Computed values

Calculations on the (100) surface plane of orthorhombic LiP5 (Pna21) (15.7 Å slab) with HSE06@PBE yield a calculated band gap of 1.44 eV.